DFT results

oxygen vacancy in amorphous In–Ge–O (In:Ge = 5:1), 23 sampled sites that can trap electrons, Fermi level at the conduction band minimum by HISS (remark: a learned potential made the glass; not checked against measurements) -> fraction of sites with stable charge state +2 70 %, fraction of sites with stable charge state 0 30 %